With rev-vdW-DF2, we obtain for the reaction MoOF* → MoF* + O* on Mo(111) a Mo-O distance in the transition state (breaking bond) of 2.96 Å, a magnitude of the transition state's imaginary frequency (rigid slab) of 98 cm-1, a net Bader charge on the adsorbate in the transition state of -1.47 e and a zero-point correction to the forward barrier of -0.03 eV.